First-principles data

1. Ni3FeS8 (space group R-3): DFT (PBEsol) enthalpy of formation -0.45 eV/atom
2. Ag5InSnSb (space group Pmm2), -1.5% biaxial strain in the (001) plane: PW91 N(E) within ~0.2 eV of E_F 0.332 states/eV per atom, E_strain 0.973 meV atom⁻¹, mean in-plane stress (negative in compression) -0.347 GPa
3. MoNaN3 (space group Pm-3m): PET-MAD-S 1.6 (machine-learned potential) compression modulus 155 GPa
4. ordered In0.5Sc0.5N (space group P3m1): MACE-MPA-0 (machine-learned potential) compression modulus 170 GPa
5. InBAsSb (space group R3m): r2SCAN meta-GGA mean atomic volume 23.2 Å³/atom
6. AsSc3SeTe5, sheet: DFT (PBEsol) enthalpy of formation -0.86 eV/atom
7. ordered PbS0.5Se0.5 (space group Amm2): DFT-LDA electron effective mass 0.14 m₀
8. arsenopyrite FeAsS, -1% isotropic strain within the (100) plane: PET-OMat-S (machine-learned potential) E_strain 3.630 meV atom⁻¹, mean in-plane stress (negative in compression) -4.077 GPa
9. Hf2ZrS6 (space group C2/m), -4.5% biaxial strain in the (001) plane: PBE+D3(BJ) longest S bond length in the first coordination shell 2.564 Å, relative change in the (001) interplanar spacing 3.210 %
10. WCr3O12 (space group Pm), on the lattice of WMo3O12: HSE06 hybrid DFT (remark: doubtful) computed min. direct gap 2.154 eV
11. Pb4S2TeSe (space group Pm): rVV10 ⟨d⟩ from the Pb site to its 3 NNs 3.017 Å
12. WTaN2 (space group Cm), +1.6% isotropic strain within the (001) plane: MACE-MPA-0 (machine-learned potential) E_strain 5.130 meV atom⁻¹, mean in-plane stress (negative in compression) 4.292 GPa
13. ordered Sn0.25Si0.25Ge0.5 (space group I-42d), -1% isotropic strain within the (001) plane: DFT (PBEsol) E_strain 1.908 meV atom⁻¹, mean in-plane stress (negative in compression) -1.191 GPa
14. SrO (space group P4/nmm): r²SCAN+rVV10 electron effective mass 0.41 m₀ [expt.: SrO (Fm-3m): electron mass 0.77 m_e (polaron, Hall mobility)]
15. cubic BaTiO3 (space group Pm-3m), -2% biaxial strain in the (111) plane: GW (G0W0@PBE) computed electronic band gap 3.04 eV [expt.: unstrained BaTiO3 (Pm-3m): band gap 3.41 eV (thermal gap from high-temperature equilibrium conductivity (above 600 C), conductivity minimum vs PO2)]
16. AlGa2As2Sb (space group Imm2), +0.75% [100] uniaxial strain: r2SCAN meta-GGA E_strain 0.425 meV atom⁻¹, uniaxial stress (+ tensile, − compressive) 0.793 GPa